{"compound": "amorphous oxide of In and Zn in the atomic ratio 5:1", "system": "metal with a share of the trapped electrons at interstitial H (charge -1; with two electrons trapped on metals)", "method": "DFT (r2SCAN)", "remark": "such values missed their lab check, which had only other elements; a learned potential made the glass; most sites may ionize in a larger cell; some sites aren't minima in HSE06; most sites include a lasting rearrangement of the glass; most sites are probably less stable than at charge +1", "14-site mean of the magnitude of C_Q = eQV_zz/h for In-115 bound to 5 O [MHz]": 232}
{"compound": "amorphous oxide of In and Zn in the atomic ratio 1:3", "system": "metal atom (of those within 4 Å) whose 1s level changes most at interstitial H (charge +1)", "method": "LAK on r²SCAN geometries", "remark": "such values missed their lab check, which had only other elements; a learned potential made the glass; some sites include a lasting rearrangement of the glass", "unsigned ¹¹⁵In QCC (C_Q), avg. of 6 In sites [MHz]": 202, "¹¹⁵In nuclear quadrupole coupling constant C_Q (absolute value, minimum over 6 indium sites) [MHz]": 35, "¹¹⁵In C_Q magnitude (max. of 6 In sites) [MHz]": 291, "¹¹⁵In NQCC (C_Q) magnitude scatter (1σ, N = 6 In sites) [MHz]": 91, "3-site mean of the magnitude of C_Q = eQV_zz/h for In-115 bound to 5 O [MHz]": 226, "3-site mean of the magnitude of C_Q = eQV_zz/h for In-115 bound to 6 O [MHz]": 177}
{"compound": "a-In–Ga–Zn–O with cation ratio In:Ga:Zn = 1:4:1", "system": "nearest metal to an H on metal at interstitial H (charge -1)", "method": "HSE06 on r²SCAN geometries", "remark": "such values missed their lab check, which had only other elements; a learned potential made the glass; some sites include a lasting rearrangement of the glass; most sites probably have a lower form", "unsigned ¹¹⁵In QCC (C_Q), avg. of 6 In sites [MHz]": 190, "¹¹⁵In nuclear quadrupole coupling constant C_Q (absolute value, minimum over 6 indium sites) [MHz]": 99, "¹¹⁵In C_Q magnitude (max. of 6 In sites) [MHz]": 295, "¹¹⁵In NQCC (C_Q) magnitude scatter (1σ, N = 6 In sites) [MHz]": 70, "¹¹⁵In NQCC magnitude abs(C_Q), averaged over the 3 sites where it is bonded to 4 O and 1 H [MHz]": 159, "¹¹⁵In NQCC magnitude abs(C_Q), averaged over the 3 sites where it is bonded to 5 O and 1 H [MHz]": 221}
{"compound": "a-In–Ga–Zn–O with cation ratio In:Ga:Zn = 1:2:1", "system": "metal with a share of the trapped electrons at an O vacancy (charge 0)", "method": "HSE06 on r²SCAN geometries", "remark": "such values missed their lab check, which had only other elements; a learned potential made the glass; some sites include a lasting rearrangement of the glass", "4-site mean of the magnitude of C_Q = eQV_zz/h for In-115 bound to 5 O [MHz]": 190}
{"compound": "a-In–Ga–Zn–O with cation ratio In:Ga:Zn = 3:2:1", "system": "metal with a share of the trapped electrons at an O vacancy (charge 0)", "method": "DFT (r2SCAN)", "remark": "such values missed their lab check, which had only other elements; a learned potential made the glass; some sites may ionize in a larger cell; some sites aren't minima in HSE06; some sites include a lasting rearrangement of the glass", "9-site mean of the magnitude of C_Q = eQV_zz/h for In-115 bound to 5 O [MHz]": 188}